Within TASK, an O vacancy near the interface of amorphous Al2O3 on amorphous InGaZnO4 (1.6 Å into the amorphous InGaZnO4 from interface 2, at a site bonded to 2 In + 2 Zn) (remark: one site in one model; a metastable level in HSE06; the glass itself may hold the carrier; includes a wider rearrangement of the stack; the same calculation in HSE06 missed its lab check) is found to have an E(+1/0) − EV, with EV of amorphous InGaZnO4 of 1.66 eV.

oxygen vacancy near the a-SiO2/a-InGaZnO4 interface (model 2) (3.4 Å into the amorphous InGaZnO4 from interface 2, at a site bonded to 1 Ga + 1 In + 1 Zn) was studied in DFT-HSE06 (remark: one site in one model; the glass itself may hold the carrier; includes a wider rearrangement of the stack; a lower structure may be missing; this method missed its lab check), where its E(+2/0) − EV, with EV of amorphous InGaZnO4 equals 2.25 eV, its (+2/0) charge transition level below the CBM of amorphous InGaZnO4 equals 0.37 eV, its E(+2/0) − EV, with EV of amorphous SiO2 equals 3.00 eV and its (+2/0) charge transition level below the CBM of amorphous SiO2 equals 4.48 eV.

V_O with 2 added F near the a-HfO2/a-InGaZnO4 interface (0.0 Å into the amorphous HfO2 from interface 1) was studied in TASK (remark: one site in one model; includes a wider rearrangement of the stack; the same calculation in HSE06 missed its lab check), where its E(+2/0) − EV, with EV of amorphous InGaZnO4 equals 0.98 eV.